Calculated properties

- Co5Mo (space group P-62m): GGA-PBEsol density of states within about 0.4 eV of the Fermi level 1.216 states/eV per atom, spin polarisation near the Fermi level -13.89 %, largest spin moment on one atom 0.876 μB
- RaMgPH (space group P3m1): GGA-PBEsol volume 21.9 Å³/atom
- stannite copper zinc germanium sulfide (space group I-42m), Cu-site Rh, 1 in every 8 substituted: HLE16 net spin moment of the cell 2.003 μB, largest spin moment on one atom 1.320 μB
- FeRh2Ge, (100) film, about 8 Å thick (on the ordered crystal's own axes): GGA-PBEsol magnetic moment 0.93 μB/atom
- TiRbSe2 (space group C2/c), (001) face, 8.3 Å thin film: HSE electron affinity 3.49 eV
- BiTi2Hf2Sb (space group I4mm): vdW-DF3-opt1 (remark: doubtful: it includes the strain energy of another functional's geometry) formation energy -0.35 eV/atom
- Mo2WTa2 (space group Fmm2), (010) face, 6.8 Å thin film: MS0 (remark: doubtful: it includes the strain energy of another functional's geometry) surface energy 3.07 J/m2
- Bi2Ca2Sr2S (space group I4/mmm): HSE12 calculated smallest direct gap 1.395 eV, hole mass (harmonic mean over directions) 0.249 m_e
- SnZn2As3 (space group Cc), (010) face, 12.2 Å thin film: HISS calculated band gap 0.00 eV
- ZnCu3 (space group P63/mmc), Zn-site Au, 1 in every 6 substituted: BEEF-vdW (remark: doubtful: it includes the strain energy of another functional's geometry) substitution energy 0.24 eV
- ordered Ge0.6875Si0.3125 (space group Cm), neutral Ge vacancy (site 8 of 11), 48-site supercell: HSE (remark: doubtful: the moment doesn't fit the electron count, so bands are partly filled on this k-mesh) calculated gap between filled and empty levels 0.000 eV, net spin moment of the cell 1 μB, largest spin moment on one atom 0.158 μB
- Rh2CaGeP (space group I4mm), (100) face, 6.0 Å thin film: GGA-PBEsol work function 4.03 eV